Computed values

At the PBE level, tetragonal BaPbRu₂O₆ (space group P4/mmm, No. 123) (remark: doubtful) shows a density of states within about 0.2 eV of the Fermi energy of 0.498 states/eV per atom and a largest on-site spin moment of 1.263 μ_B.

At the SCAN level, orthorhombic TaSi (space group Cmmm, No. 65) shows a density of states within about 0.2 eV of the Fermi energy of 0.398 states/eV per atom and a mean magnitude of the group velocity on the Fermi surface of 8.629 10⁵ m/s.